DFT results

LDA gives cubic B12 Np1 [Fm-3m, No. 225] a net magnetic moment μ of 0.00 μ_B/atom.
r²SCAN gives La2GdAl3F18 [Immm] a net magnetic moment μ of 0.29 μ_B/atom.
OFR2 predicts that trigonal Ba3 Fe2 O9 Ru1 [P-3m1, No. 164] has a net magnetic moment μ of 0.69 μ_B/atom.
PBEsol+SOC gives tetragonal In1 Pd2 Pu2 (100) [P4/mbm, No. 127] (11.1 Å thick) (remark: not the ground state) a net magnetic moment μ of 2.00 μ_B/atom.
GGA-PBEsol gives cubic Al2 C1 Ti6 (111) [Fm-3m, No. 225] (18.9 Å thick) a net magnetic moment μ of 0.17 μ_B/atom.
r²SCAN gives the (0001) surface of NpBr3 [P63/m] (4.4 Å film) a net magnetic moment μ of 1.00 μ_B/atom.
GGA-PBEsol predicts that hexagonal B1 Fe6 Si2 [P-62m, No. 189] has a net magnetic moment μ of 1.33 μ_B/atom.
HSE06+D3(BJ) predicts that a 2D slab of trigonal Fe1 Ta1 Te2 [P3m1, No. 156] (1L) (remark: doubtful: the cells may be in different spin or electronic states, so their differences needn't come from the stated change) has a net magnetic moment μ of 0.25 μ_B/atom.
HSE gives tetragonal Gd1 O4 V1 (100) [I4_1/amd, No. 141] (10.8 Å thick) a net magnetic moment μ of 1.17 μ_B/atom.
r2SCAN+SOC gives tetragonal Cr1 Fe3 Ir4 (100) [I4/mmm, No. 139] (3.7 Å thick) (remark: doubtful) a net magnetic moment μ of 1.14 μ_B/atom.
HSE predicts that orthorhombic Co1 Ge1 (100) [Pnma, No. 62] (13.4 Å thick) (remark: doubtful: the cells may be in different spin or electronic states, so their differences needn't come from the stated change) has a net magnetic moment μ of 0.58 μ_B/atom.
GGA-PBEsol predicts that tetragonal Cu1 Ni4 Pt5 [P4/mmm, No. 123] has a net magnetic moment μ of 0.44 μ_B/atom.
PBEsol+U predicts that tetragonal B1 Cr1 O4 [I-4, No. 82] has a net magnetic moment μ of 0.17 μ_B/atom.
LDA predicts that orthorhombic Mn1 Rh3 Sc2 [Cmmm, No. 65] has a net magnetic moment μ of 0.74 μ_B/atom.
HSE predicts that cubic Ba2 O6 Sb1 Tb1 (110) [Fm-3m, No. 225] (8.9 Å thick) has a net magnetic moment μ of 0.60 μ_B/atom.
AM05 gives a (100) film of Mn2ZrGe2 (about 8 Å thick (on the ordered crystal's own axes)) a net magnetic moment μ of 0.82 μ_B/atom.
r²SCAN gives tetragonal Co3 Ni4 V1 (100) [I4/mmm, No. 139] (5.2 Å thick) (remark: doubtful: the cells may be in different spin or electronic states, so their differences needn't come from the stated change) a net magnetic moment μ of 1.06 μ_B/atom.
GGA-PBEsol gives tetragonal Mn1 Ni4 Si6 [I-42m, No. 121] a net magnetic moment μ of 0.32 μ_B/atom.
HSE gives hexagonal Co2 Ru1 Sc3 Sn3 (10-10) [P-62m, No. 189] (12.8 Å thick) a net magnetic moment μ of 0.12 μ_B/atom.
GGA-PBEsol predicts that a (11-20) thin film of Cr1 Li1 Se2 (≈7-Å-thick layer, film plane {110} in the underlying cubic frame, outermost Li exchanged for K) has a net magnetic moment μ of 0.75 μ_B/atom.
GGA-PBEsol predicts that trigonal Cl6 Cr1 Na1 Tl2 (11-20) [P-3m1, No. 164] (13.8 Å thick) has a net magnetic moment μ of 0.30 μ_B/atom.
WC gives Fe2CoNi3 [Cmmm] a net magnetic moment μ of 1.52 μ_B/atom.
r²SCAN gives monoclinic Ta2 Te4 Ti1 (110) [C2/m, No. 12] (6.9 Å thick) a net magnetic moment μ of 0.27 μ_B/atom.
GGA-PBEsol predicts that a (11-20) thin film of Ga1 O2 V1 (~8 Å thick, indexed on the ordered crystal's axes, outermost Ga replaced by In) has a net magnetic moment μ of 0.03 μ_B/atom.